Simulation summary

Calculations on a film with its surfaces parallel to the (001) planes of molybdenum digermanide (MoGe2) (thickness ~12 Å, As replacing the outermost Ge atoms) with DFT (PBEsol) yield a mean density of states in a window of roughly ±0.2 eV centred on E_F of 0.792 states/eV per atom.
With DFT (LDA), we obtain for a sheet of α-AgF2 in Pbca (2 layers) a mean density of states in a window of roughly ±0.2 eV centred on E_F of 0.569 states/eV per atom.
With DFT (PBE), we obtain for a (001)-oriented surface of vanadium dioxide(B) (18.5 Å thick film) a mean density of states in a window of roughly ±0.2 eV centred on E_F of 0.431 states/eV per atom, a spin polarization near the Fermi level of 99.12 % and a maximum local spin moment of 0.972 μ_B.
With DFT (PBE), we obtain for a film with its surfaces parallel to the (001) planes of manganese aluminum germanide (MnAlGe) (ca. 12 Å thick) a mean density of states in a window of roughly ±0.2 eV centred on E_F of 0.474 states/eV per atom, a spin polarization near the Fermi level of 1.45 % and a maximum local spin moment of 2.035 μ_B.
With DFT (r2SCAN), we obtain for a film with its surfaces parallel to the (0001) planes of AuMg3 (thickness ~8 Å, Al replacing the outermost Mg atoms) a mean density of states in a window of roughly ±0.2 eV centred on E_F of 0.295 states/eV per atom.
With WC, we obtain for TiHfCN in P4/mmm a mean density of states in a window of roughly ±0.2 eV centred on E_F of 0.291 states/eV per atom and a mean Fermi velocity ⟨v_F⟩ of 6.749 10⁵ m/s.
Calculations on a film with its surfaces parallel to the (100) planes of MoNb (ca. 8 Å thick) with WC yield a mean density of states in a window of roughly ±0.2 eV centred on E_F of 1.137 states/eV per atom.
Calculations on a (010)-oriented surface of N5Ti2VZr2 in Imm2, #44 (6.5 Å thick film) with DFT (PBEsol) yield a mean density of states in a window of roughly ±0.2 eV centred on E_F of 0.520 states/eV per atom and a maximum local spin moment of 0.000 μ_B.
Calculations on a (11-20)-oriented surface of nickel nitride (Ni3N) in P6_322, #182 (9.2 Å thick film) with DFT (PBEsol) yield a mean density of states in a window of roughly ±0.2 eV centred on E_F of 0.804 states/eV per atom.
With DFT (r2SCAN), we obtain for a (010)-oriented surface of Ir3Rh in C2/m, #12 (8.1 Å thick film) a mean density of states in a window of roughly ±0.2 eV centred on E_F of 1.225 states/eV per atom.
With r²SCAN+rVV10, we obtain for a (110)-oriented surface of CsCl-type FeTi (4.1 Å thick film) a mean density of states in a window of roughly ±0.2 eV centred on E_F of 1.315 states/eV per atom.
Calculations on the (110) surface of WGeSi in P4/mmm (4.6 Å film) with DFT (PBEsol) (remark: doubtful) yield a mean density of states in a window of roughly ±0.2 eV centred on E_F of 0.650 states/eV per atom.
With DFT (PBEsol), we obtain for the (110) surface of HfZrN2 in P4/mmm (6.8 Å film) a mean density of states in a window of roughly ±0.2 eV centred on E_F of 0.360 states/eV per atom.
Calculations on a (110)-oriented surface of β-cobalt (6.1 Å thick film) with DFT (LDA) yield a mean density of states in a window of roughly ±0.2 eV centred on E_F of 1.218 states/eV per atom, a spin polarization near the Fermi level of -74.00 % and a maximum local spin moment of 1.802 μ_B.
Calculations on the (11-20) surface of WMo2CrN4 in P-3m1 (5.6 Å film) with DFT (PBE) (remark: doubtful) yield a mean density of states in a window of roughly ±0.2 eV centred on E_F of 0.620 states/eV per atom.
Calculations on a (100)-oriented surface of ordered NbAs0.5P0.5 in Imm2, #44 (6.7 Å thick film) with DFT (PBE) yield a mean density of states in a window of roughly ±0.2 eV centred on E_F of 0.652 states/eV per atom.